Calculated properties

r2SCAN+rVV10 predicts that Bi_Sn in Fe3Sn (P63/mmc) (1 in 6) (remark: doubtful: it includes the strain energy of another functional's geometry) has a substitution energy of 1.0 eV. revPBE gives Pb substituting for Bi in rhombohedral BiFeO3 (R3c) (1 in 6) (remark: doubtful: it includes the strain energy of another functional's geometry) a substitution energy of 0.7 eV. MACE-MPA-0 (machine-learned potential) gives Au_Mg in MgScGaO4 (R3m) (1 in 4) a substitution energy of 7.0 eV. DFT (PBEsol) gives Nb_Ti in TiTaC (Imma) (1 in 8) a substitution energy of 0.4 eV.